| compound | symmetry | functional | bare conduction-electron plasma energy Ep [eV] | lowest of the three principal unscreened plasma energies [eV] | first (lowest) plasmon energy [eV] | −ε1/ε2 at 633 nm | solar absorptivity of the opaque material [%] | visible transmittance T_vis at a film thickness of 10 nm [%] |
|---|---|---|---|---|---|---|---|---|
| YZn2Si2 | I4/mmm, tetragonal | r²SCAN | 5.86 | 4.93 | 15.07 | 0.27 | 38 | 23 |